Simulation summary

formula & space group & case & method & remark & result \\
\hline
Ca$_2$PdNiZn & Imm2, #44 & ε$_{biax}$ = +3% in the (001) plane & DFT-PBEsol & without LO-TO splitting & highest Γ-point phonon frequency 206 cm-1 \\
Ca$_3$Ag & P$\bar{6}$m2, #187 & - & hybrid DFT (HSE06) & - & lowest ω$_{opt}$(Γ) (< 0 if imaginary) 55.87 cm-1 \\